Calculated properties

r²SCAN gives TiNb2Si6 in C222 a ΔEf of -0.5 eV/atom.
SOGGA11 predicts that Zn2SnS4 in P-42m has a ΔEf of -0.5 eV/atom.
GGA-PBEsol gives RbCl2F in Cm a ΔEf of -1.4 eV/atom.
PET-OMAD-S (machine-learned potential) predicts that YRh2Sn in P63/mmc has a ΔEf of -0.8 eV/atom.
DFT-LDA predicts that Ba3SrSi8 in P-3m1 has a ΔEf of -0.5 eV/atom.
GGA-PBEsol predicts that Ce2U2B3C5 in Pmm2 has a ΔEf of -0.3 eV/atom.
r²SCAN gives Pt2Co3Ru3Al8 in I4/mmm a ΔEf of -0.8 eV/atom.
GGA-PBEsol predicts that ZrNb2VN4 in Pmm2 has a ΔEf of -1.4 eV/atom.